Calculated properties

SnAt2 in P63mc
functional: PBEsol
harmonic average of the effective mass of holes over crystal directions: 0.453 mₑ

ordered Cd0.25Mg0.5Zn0.25S in C2
functional: r2SCAN
harmonic average of the effective mass of holes over crystal directions: 0.576 mₑ

SrCaNCl in R3m
functional: SCAN+rVV10
remark: doubtful
harmonic average of the effective mass of holes over crystal directions: 2.821 mₑ

Ba3RaTe4 in Pm-3m
functional: PBEsol
harmonic average of the effective mass of holes over crystal directions: 0.365 mₑ
polycrystalline shear modulus in the Voigt-Reuss-Hill approximation: 17.30 GPa
Hill-averaged Young's modulus: 43.89 GPa
maximum phonon frequency at Γ (simulation cell): 101.2 1/cm
ΔH_mix relative to RaTe (Fm-3m) and BaTe (Fm-3m): 5.623 meV/atom
polycrystalline Poisson's ratio ν (Hill average): 0.268

cubic spinel zinc germanate in Fd-3m
functional: PBEsol
harmonic average of the effective mass of holes over crystal directions: 1.200 mₑ
maximum phonon frequency at Γ (simulation cell): 718.6 1/cm

Cs2MgSn in Cmcm
functional: r2SCAN
remark: doubtful
harmonic average of the effective mass of holes over crystal directions: 0.995 mₑ

HgZnCd4S6 in Cm
functional: PBEsol
harmonic average of the effective mass of holes over crystal directions: 0.258 mₑ
polycrystalline shear modulus in the Voigt-Reuss-Hill approximation: 19.26 GPa
Hill-averaged Young's modulus: 52.49 GPa
maximum phonon frequency at Γ (simulation cell): 304.1 1/cm
median optical transition energy: 5.236 eV
ΔH_mix relative to Cd2HgS3 (Imm2) and Cd2ZnS3 (Imm2): 2.299 meV/atom

HgPtCl6 in C2/m
functional: rVV10
harmonic average of the effective mass of holes over crystal directions: 1.902 mₑ
polycrystalline shear modulus in the Voigt-Reuss-Hill approximation: 8.48 GPa
Hill-averaged Young's modulus: 22.89 GPa
polycrystalline Poisson's ratio ν (Hill average): 0.350